Sn3Ge3N8 (P-6), +1% equibiaxial strain in (0001) by DFT (PBE) (remark: doubtful) -> hole mass (harmonic mean over directions) 1.596 m_e
Cd2Zn3SeTe4 (R3m), uniaxial strain ∥ [1-100]: -1.6% by DFT (PBEsol) -> hole mass (harmonic mean over directions) 0.215 m_e, energy relative to the unstrained cell 1.365 meV/atom, uniaxial stress, positive in tension -0.855 GPa